DFT results

* CaO6SrTi2 (P4/mmm), at p = 6 GPa: RPBE computed band gap Eg 2.01 eV
* AuPd2Sn (Ama2): PBEsol D_calc 13.30 g/cm³, nearest-neighbor distance averaged over all atoms 2.773 Å, lattice parameter a 4.673 Å, unit-cell edge length b 10.01 Å, unit cell dimension c 5.641 Å, average distance from the Pd site to its 12 nearest neighbors 2.856 Å
* In3La2PbSn2 (Pmmm): PET-MAD-S 1.6 (machine-learned potential) V/N 27.2 Å³ per atom
* SSeSn, 2D slab, +1.2% uniaxial strain along the shortest lattice vector: r2SCAN (remark: doubtful) E_vac − E_VBM 6.70 eV